- hexagonal lanthanum tribromide(0001), 20.0 Å thick: sX-LDA electron affinity χ 3.10 eV
- Mo₃ReS₁₀Ta [Cm, No. 8], atomically thin sheet, number of layers: 1: rVV10 electron affinity χ 4.87 eV